(0001)-oriented α-Al₂O₃ with its surface hydroxylated to 15.3 bridging OH per nm², Al atom (in C2H6AlO3; bonded to 2 C and O, and to 2 O of the surface) of the adsorbed product of the step O-AlMe2* + O3 → O-AlMe(CH2-OOOH)* (earlier: AlMe3 monomer binds at O-H and loses Me as CH4), coverage 0.73 per nm² | PBEsol ΔSCF on r²SCAN+rVV10 geometries (remark: its lab check passed, but had no case like this; the product may have lower forms) | ΔEB(Al 2p3/2) relative to the substrate line -0.14 eV